Q: What does r2SCAN+rVV10 give for a shorted capacitor of tetragonal (P4mm) PbTiO3 (001) between Co-ended CoAl(001) electrodes (16 cation planes thick, ending in TiO2 below and PbO above, CsCl-type CoAl strained to fit the film, abrupt single-domain model, polarized away from the top interface) (remark: not checked against measurements)?
A: The out-of-plane strain at the film center relative to bulk with the same in-plane lattice parameters is -1.7 % and the avg. out-of-plane polar cation–anion offset (bulk) is 0.41 angstrom.

Task: estimate the rev-vdW-DF2 result for the elementary step CH3OH* ⟶ CH2OH* + H* on a Ru(0001) surface precovered with hexafluoroacetylacetonate at 1.3 nm⁻² (1.59 nm² cell, hfac: hexafluoroacetylacetonate).
Answer: C–H distance in the transition state, breaking bond 1.55 angstrom, imaginary frequency of the transition state (magnitude, rigid slab) 892 cm-1, net charge on the adsorbate at the saddle point (Bader partitioning) -0.03 e and ZPE(TS) − ZPE(reactant state) -0.16 eV